With r²SCAN+rVV10, we obtain for the etch step (*Si)SiBr3 + HBr(g) → *SiH + SiBr4(g) (HBr breaking the last Si-Si back bond; once the site has reacted with 2 HBr) on Si(100)(2×1) with two H atoms per dimer (one on each Si) (lateral cell size: 1.18 nm²) (remark: may include the relief of strain in an etched pit) a length of the new Si-H bond in the product of 1.48 Å.